Calculated properties

Mn2Co3NiAu2N (Fmm2) ((001) in-plane biaxial strain of -2.25%, no out-of-plane cell relaxation) was studied in r2SCAN, where its magnetization M equals 1.38 μB/atom.

Within TASK, CrAl (I41/amd) is found to have a magnetization M of 1.57 μB/atom.

Within r2SCAN, MnFe14Si (Cmmm) (+0.75% [100] uniaxial strain) is found to have a magnetization M of 2.25 μB/atom.

CrMn2Cu (Fm-3m) was studied in PBEsol (remark: doubtful), where its magnetization M equals 0.74 μB/atom.

CuAlF6 (P-3) ((0001) plane strained biaxially by -1.6%) was studied in HSE06 (remark: doubtful), where its magnetization M equals 0.08 μB/atom.

FeOI (P2/c) was studied in r²SCAN+rVV10, where its magnetization M equals 0.00 μB/atom.

USn (Pm-3m) was studied in HSE06, where its magnetization M equals 1.78 μB/atom.

Within HSE06, YFeO3 (P4mm) (remark: not the ground state) is found to have a magnetization M of 1.00 μB/atom.